r2SCAN+rVV10 gives a (11-23) slab of hexagonal tungsten nitride (W5N6) (#193) a surface energy of 3.12 J m⁻².

r²SCAN gives the (110) surface of Ta2O5 (C2/m) (remark: perhaps lowered by a distortion) a surface energy of 0.70 J m⁻².

r2SCAN+rVV10 gives a (001) slab of tetragonal lithium silver vanadium sulfide (LiAg2VS4) (#82) a surface energy of 0.39 J m⁻².

r²SCAN predicts that the (101) surface of Mg2CdSb2 (Ibca) has a surface energy of 0.47 J m⁻².